Simulation summary

Compound  Case  Method  Remark  Electron-impact ionisation rate coefficient for Maxwellian electrons at kT = 2 eV [m³/s]  Electron-impact ionisation rate coefficient for Maxwellian electrons at kT = 3 eV [m³/s]  Electron-impact ionisation rate coefficient for Maxwellian electrons at kT = 5 eV [m³/s]  Electron-impact ionisation rate coefficient for Maxwellian electrons at kT = 10 eV [m³/s]
gaseous TeH(NEt2)  name: (diethylamido)hydridotellurium  binary-encounter-Bethe (BEB) theory on G0W0 levels//ωB97X-D3(BJ)  not checked against measurements  1e-15  6.4e-15  3.5e-14  1.6e-13